Computed values

We ran a collision-limit estimate on PBE0-D3(BJ) on the gas-phase reaction W(CO)5(PH3) → W(CO)4(PH3) + CO (remark: not checked against measurements) and found that its log10 of an upper bound on the high-pressure rate constant in s⁻¹ (200 °C) is -3.5, its log10 of an upper bound on the high-pressure rate constant in s⁻¹ (300 °C) is 0.4 and its log10 of an upper bound on the high-pressure rate constant in s⁻¹ (400 °C) is 3.1.
We ran a collision-limit estimate on CCSD(T)//PBE0-D3(BJ) on the gas-phase reaction ZnMe(OPh) → ZnMe + OPh (remark: not checked against measurements) and found that its log10 of an upper bound on the high-pressure rate constant in s⁻¹ (200 °C) is -18.0, its log10 of an upper bound on the high-pressure rate constant in s⁻¹ (300 °C) is -11.7 and its log10 of an upper bound on the high-pressure rate constant in s⁻¹ (400 °C) is -7.2.
When the gas-phase reaction Zr(iPr)Cl3 → ZrCl3 + iPr is calculated with a collision-limit estimate on ωB97M(2)//PBE0-D3(BJ) (remark: not checked against measurements), the log10 of an upper bound on the high-pressure rate constant in s⁻¹ (200 °C) is -10.0, the log10 of an upper bound on the high-pressure rate constant in s⁻¹ (300 °C) is -5.0 and the log10 of an upper bound on the high-pressure rate constant in s⁻¹ (400 °C) is -1.4.
When the gas-phase reaction BMe2F → BMeF + Me is calculated with a collision-limit estimate on CCSD(T)//PBE0-D3(BJ) (remark: not checked against measurements), the log10 of an upper bound on the high-pressure rate constant in s⁻¹ (200 °C) is -29.7, the log10 of an upper bound on the high-pressure rate constant in s⁻¹ (300 °C) is -21.3 and the log10 of an upper bound on the high-pressure rate constant in s⁻¹ (400 °C) is -15.3.
When the gas-phase reaction AlMe2Cl(PH3) → AlMe2Cl + PH3 is calculated with a collision-limit estimate on ωB97M(2)//PBE0-D3(BJ) (remark: not checked against measurements), the log10 of an upper bound on the high-pressure rate constant in s⁻¹ (200 °C) is 12.1 and the log10 of an upper bound on the high-pressure rate constant in s⁻¹ (300 °C) is 13.0.
When the gas-phase reaction Bi(vinyl)Cl2 → BiCl2 + vinyl is calculated with a collision-limit estimate on ωB97M(2)//PBE0-D3(BJ) (remark: not checked against measurements), the log10 of an upper bound on the high-pressure rate constant in s⁻¹ (200 °C) is -7.9, the log10 of an upper bound on the high-pressure rate constant in s⁻¹ (300 °C) is -3.3 and the log10 of an upper bound on the high-pressure rate constant in s⁻¹ (400 °C) is 0.0.
When the gas-phase reaction MoOI4 → MoOI3 + I is calculated with a collision-limit estimate on PBE0-D3(BJ) (remark: not checked against measurements), the log10 of an upper bound on the high-pressure rate constant in s⁻¹ (200 °C) is 7.3, the log10 of an upper bound on the high-pressure rate constant in s⁻¹ (300 °C) is 9.0 and the log10 of an upper bound on the high-pressure rate constant in s⁻¹ (400 °C) is 10.2.
When the gas-phase reaction AlH2(OiPr) → AlH2 + OiPr is calculated with a collision-limit estimate on ωB97M(2)//PBE0-D3(BJ) (remark: not checked against measurements), the log10 of an upper bound on the high-pressure rate constant in s⁻¹ (200 °C) is -35.9, the log10 of an upper bound on the high-pressure rate constant in s⁻¹ (300 °C) is -26.4 and the log10 of an upper bound on the high-pressure rate constant in s⁻¹ (400 °C) is -19.7.
When the gas-phase reaction GeH3(NEtMe) → GeH3 + NEtMe is calculated with a collision-limit estimate on ωB97M-V//PBE0-D3(BJ) (remark: not checked against measurements), the log10 of an upper bound on the high-pressure rate constant in s⁻¹ (200 °C) is -13.0, the log10 of an upper bound on the high-pressure rate constant in s⁻¹ (300 °C) is -7.5 and the log10 of an upper bound on the high-pressure rate constant in s⁻¹ (400 °C) is -3.7.
When the gas-phase reaction Ti(NMe2)2(OiPr)2 → Ti(NMe2)2(OiPr) + OiPr is calculated with a collision-limit estimate on CCSD(T)//PBE0-D3(BJ) (remark: not checked against measurements), the log10 of an upper bound on the high-pressure rate constant in s⁻¹ (200 °C) is -29.1, the log10 of an upper bound on the high-pressure rate constant in s⁻¹ (300 °C) is -20.4 and the log10 of an upper bound on the high-pressure rate constant in s⁻¹ (400 °C) is -14.3.
We ran a collision-limit estimate on ωB97M-V//PBE0-D3(BJ) on the gas-phase reaction PMe2(NEtMe) → PMe2 + NEtMe (remark: not checked against measurements) and found that its log10 of an upper bound on the high-pressure rate constant in s⁻¹ (200 °C) is -12.3, its log10 of an upper bound on the high-pressure rate constant in s⁻¹ (300 °C) is -6.7 and its log10 of an upper bound on the high-pressure rate constant in s⁻¹ (400 °C) is -2.8.
When the gas-phase reaction In(vinyl)3 → In(vinyl)2 + vinyl is calculated with a collision-limit estimate on r²SCAN-D4//PBE0-D3(BJ) (remark: not checked against measurements), the log10 of an upper bound on the high-pressure rate constant in s⁻¹ (200 °C) is -10.3, the log10 of an upper bound on the high-pressure rate constant in s⁻¹ (300 °C) is -5.0 and the log10 of an upper bound on the high-pressure rate constant in s⁻¹ (400 °C) is -1.3.
When the gas-phase reaction SiMe3(NiPr2) → SiMe3 + NiPr2 is calculated with a collision-limit estimate on CCSD(T)//PBE0-D3(BJ) (remark: not checked against measurements), the log10 of an upper bound on the high-pressure rate constant in s⁻¹ (200 °C) is -22.3, the log10 of an upper bound on the high-pressure rate constant in s⁻¹ (300 °C) is -14.9 and the log10 of an upper bound on the high-pressure rate constant in s⁻¹ (400 °C) is -9.8.
We ran a collision-limit estimate on ωB97M(2)//PBE0-D3(BJ) on the gas-phase reaction TaCl3(NH2)2 → TaCl2(NH2)2 + Cl (remark: not checked against measurements) and found that its log10 of an upper bound on the high-pressure rate constant in s⁻¹ (200 °C) is -26.0, its log10 of an upper bound on the high-pressure rate constant in s⁻¹ (300 °C) is -18.5 and its log10 of an upper bound on the high-pressure rate constant in s⁻¹ (400 °C) is -13.2.
When the gas-phase reaction [Sn(NEt2)2]2 → 2 Sn(NEt2)2 is calculated with a collision-limit estimate on ωB97M(2)//PBE0-D3(BJ) (remark: not checked against measurements), the log10 of an upper bound on the high-pressure rate constant in s⁻¹ (200 °C) is 6.6, the log10 of an upper bound on the high-pressure rate constant in s⁻¹ (300 °C) is 9.0 and the log10 of an upper bound on the high-pressure rate constant in s⁻¹ (400 °C) is 10.7.
When the gas-phase reaction Hf(MeCp)Cl3 → Hf(MeCp)Cl2 + Cl is calculated with a collision-limit estimate on ωB97M-V//PBE0-D3(BJ) (remark: not checked against measurements), the log10 of an upper bound on the high-pressure rate constant in s⁻¹ (200 °C) is -36.9, the log10 of an upper bound on the high-pressure rate constant in s⁻¹ (300 °C) is -27.5 and the log10 of an upper bound on the high-pressure rate constant in s⁻¹ (400 °C) is -20.9.
We ran a collision-limit estimate on r²SCAN-D4//PBE0-D3(BJ) on the gas-phase reaction SiMe3(OtBu) → SiMe3 + OtBu (remark: not checked against measurements) and found that its log10 of an upper bound on the high-pressure rate constant in s⁻¹ (200 °C) is -30.9, its log10 of an upper bound on the high-pressure rate constant in s⁻¹ (300 °C) is -22.1 and its log10 of an upper bound on the high-pressure rate constant in s⁻¹ (400 °C) is -15.9.
When the gas-phase reaction SiH(OMe)3 → Si(OMe)3 + H is calculated with a collision-limit estimate on r²SCAN-D4//PBE0-D3(BJ) (remark: not checked against measurements), the log10 of an upper bound on the high-pressure rate constant in s⁻¹ (200 °C) is -25.9, the log10 of an upper bound on the high-pressure rate constant in s⁻¹ (300 °C) is -18.5 and the log10 of an upper bound on the high-pressure rate constant in s⁻¹ (400 °C) is -13.3.
We ran a collision-limit estimate on PBE0-D3(BJ) on the gas-phase reaction Ga(hfac)3 → Ga(hfac)2 + hfac (hfac: hexafluoroacetylacetonato) (remark: not checked against measurements) and found that its log10 of an upper bound on the high-pressure rate constant in s⁻¹ (200 °C) is -19.7, its log10 of an upper bound on the high-pressure rate constant in s⁻¹ (300 °C) is -12.4 and its log10 of an upper bound on the high-pressure rate constant in s⁻¹ (400 °C) is -7.4.
We ran a collision-limit estimate on CCSD(T)//PBE0-D3(BJ) on the gas-phase reaction GeMe3(hfac) → GeMe3 + hfac (hfac: hexafluoroacetylacetonato) (remark: not checked against measurements) and found that its log10 of an upper bound on the high-pressure rate constant in s⁻¹ (200 °C) is -20.9, its log10 of an upper bound on the high-pressure rate constant in s⁻¹ (300 °C) is -13.7 and its log10 of an upper bound on the high-pressure rate constant in s⁻¹ (400 °C) is -8.6.
When the gas-phase reaction ZnMe(NHEt) → ZnMe + NHEt is calculated with a collision-limit estimate on ωB97M-V//PBE0-D3(BJ) (remark: not checked against measurements), the log10 of an upper bound on the high-pressure rate constant in s⁻¹ (200 °C) is -17.4, the log10 of an upper bound on the high-pressure rate constant in s⁻¹ (300 °C) is -11.2 and the log10 of an upper bound on the high-pressure rate constant in s⁻¹ (400 °C) is -6.8.
When the gas-phase reaction ZrCl3(NC4H8) → ZrCl3 + NC4H8 (NC4H8: pyrrolidino) is calculated with a collision-limit estimate on PBE0-D3(BJ) (remark: not checked against measurements), the log10 of an upper bound on the high-pressure rate constant in s⁻¹ (200 °C) is -20.9, the log10 of an upper bound on the high-pressure rate constant in s⁻¹ (300 °C) is -13.9 and the log10 of an upper bound on the high-pressure rate constant in s⁻¹ (400 °C) is -9.0.
When the gas-phase reaction SbMe2(nPr) → SbMe2 + nPr is calculated with a collision-limit estimate on PBE0-D3(BJ) (remark: not checked against measurements), the log10 of an upper bound on the high-pressure rate constant in s⁻¹ (200 °C) is -5.8, the log10 of an upper bound on the high-pressure rate constant in s⁻¹ (300 °C) is -1.3 and the log10 of an upper bound on the high-pressure rate constant in s⁻¹ (400 °C) is 1.8.
We ran a collision-limit estimate on r²SCAN-D4//PBE0-D3(BJ) on the gas-phase reaction Fe(iPr-amd)3 → Fe(iPr-amd)2 + iPr-amd (iPr-amd: N,N'-diisopropylacetamidinato) (remark: not checked against measurements; a ground state's spin is unsure) and found that its log10 of an upper bound on the high-pressure rate constant in s⁻¹ (200 °C) is 0.8, its log10 of an upper bound on the high-pressure rate constant in s⁻¹ (300 °C) is 4.5 and its log10 of an upper bound on the high-pressure rate constant in s⁻¹ (400 °C) is 7.2.
When the gas-phase reaction LaCp2(SMe) → LaCp2 + SMe is calculated with a collision-limit estimate on ωB97M(2)//PBE0-D3(BJ) (remark: not checked against measurements), the log10 of an upper bound on the high-pressure rate constant in s⁻¹ (200 °C) is -22.6, the log10 of an upper bound on the high-pressure rate constant in s⁻¹ (300 °C) is -15.6 and the log10 of an upper bound on the high-pressure rate constant in s⁻¹ (400 °C) is -10.6.
When the gas-phase reaction AlCl2(hmds) → AlCl2 + hmds (hmds: bis(trimethylsilyl)amido) is calculated with a collision-limit estimate on ωB97M-V//PBE0-D3(BJ) (remark: not checked against measurements), the log10 of an upper bound on the high-pressure rate constant in s⁻¹ (200 °C) is -32.4, the log10 of an upper bound on the high-pressure rate constant in s⁻¹ (300 °C) is -23.2 and the log10 of an upper bound on the high-pressure rate constant in s⁻¹ (400 °C) is -16.7.
When the gas-phase reaction IrCp(CO)(PH3) → IrCp(CO) + PH3 is calculated with a collision-limit estimate on CCSD(T)//PBE0-D3(BJ) (remark: not checked against measurements; a ground state's spin is unsure), the log10 of an upper bound on the high-pressure rate constant in s⁻¹ (200 °C) is -9.1, the log10 of an upper bound on the high-pressure rate constant in s⁻¹ (300 °C) is -4.3 and the log10 of an upper bound on the high-pressure rate constant in s⁻¹ (400 °C) is -0.9.
When the gas-phase reaction ZnCl(OEt) → ZnCl + OEt is calculated with a collision-limit estimate on ωB97M(2)//PBE0-D3(BJ) (remark: not checked against measurements), the log10 of an upper bound on the high-pressure rate constant in s⁻¹ (200 °C) is -20.1, the log10 of an upper bound on the high-pressure rate constant in s⁻¹ (300 °C) is -13.4 and the log10 of an upper bound on the high-pressure rate constant in s⁻¹ (400 °C) is -8.6.
When the gas-phase reaction Ru(MeCp)(dmpd) → Ru(dmpd) + MeCp (dmpd: 2,4-dimethylpentadienyl) is calculated with a collision-limit estimate on PBE0-D3(BJ) (remark: not checked against measurements), the log10 of an upper bound on the high-pressure rate constant in s⁻¹ (200 °C) is -34.4, the log10 of an upper bound on the high-pressure rate constant in s⁻¹ (300 °C) is -24.6 and the log10 of an upper bound on the high-pressure rate constant in s⁻¹ (400 °C) is -17.8.
We ran a collision-limit estimate on ωB97M(2)//PBE0-D3(BJ) on the gas-phase reaction Pd(PMe3)2 → Pd(PMe3) + PMe3 (remark: not checked against measurements) and found that its log10 of an upper bound on the high-pressure rate constant in s⁻¹ (200 °C) is -0.6, its log10 of an upper bound on the high-pressure rate constant in s⁻¹ (300 °C) is 2.6 and its log10 of an upper bound on the high-pressure rate constant in s⁻¹ (400 °C) is 4.9.
We ran a collision-limit estimate on r²SCAN-D4//PBE0-D3(BJ) on the gas-phase reaction InCl2(OtBu) → InCl2 + OtBu (remark: not checked against measurements) and found that its log10 of an upper bound on the high-pressure rate constant in s⁻¹ (200 °C) is -10.6, its log10 of an upper bound on the high-pressure rate constant in s⁻¹ (300 °C) is -5.3 and its log10 of an upper bound on the high-pressure rate constant in s⁻¹ (400 °C) is -1.6.
When the gas-phase reaction GeMe(OH)3 → GeMe(OH)2 + OH is calculated with a collision-limit estimate on ωB97M-V//PBE0-D3(BJ) (remark: not checked against measurements), the log10 of an upper bound on the high-pressure rate constant in s⁻¹ (200 °C) is -30.1, the log10 of an upper bound on the high-pressure rate constant in s⁻¹ (300 °C) is -21.6 and the log10 of an upper bound on the high-pressure rate constant in s⁻¹ (400 °C) is -15.6.